DFT results

At the GGA-PBEsol level, a neutral vacant Sb site (Va_Sb) (site 3 of 3) in tetragonal Al4AsSb3 (I-42m) (calculated in a cell of 32 atoms) shows a computed occupied-unoccupied gap of 0.000 eV. According to HSE, a neutral vacant S site (Va_S) (site 3 of 4) in monoclinic Pb8S5Se3 (P2/m) (calculated in a cell of 32 atoms) has a computed occupied-unoccupied gap of 0.000 eV. According to DD-PBE0, a Si dopant on a S site (Si_S) in monoclinic sulphur trioxide (P21/c) (1 out of 8) has a computed occupied-unoccupied gap of 6.249 eV, a net spin magnetisation per cell of 2 μ_B and a maximum local spin moment of 0.767 μ_B. At the HSE level, a neutral vacant F site (Va_F) in trigonal RuLiF6 (P312) (calculated in a cell of 24 atoms) shows a computed occupied-unoccupied gap of 1.588 eV, a net spin magnetisation per cell of 8 μ_B and a maximum local spin moment of 2.281 μ_B. According to OFR2, neutral antisite Pt on the As sublattice (Pt_As) in cubic PtSbAs (P213) (calculated in a cell of 48 atoms) has a computed occupied-unoccupied gap of 0.000 eV. At the LDA level, a neutral vacant As site (Va_As) (site 4 of 5) in monoclinic Al5GaAs5Sb (Pm) (calculated in a cell of 48 atoms) (remark: doubtful: the moment doesn't fit the electron count, so bands are partly filled on this k-mesh) shows a computed occupied-unoccupied gap of 0.000 eV. According to r2SCAN0, NaCuZr2F11 (P-1) has a computed occupied-unoccupied gap of 6.701 eV and a maximum local spin moment of 0.880 μ_B. At the r2SCAN0 level, monoclinic V3Ba2O9 (P21) shows a computed occupied-unoccupied gap of 4.152 eV and a maximum local spin moment of 0.817 μ_B.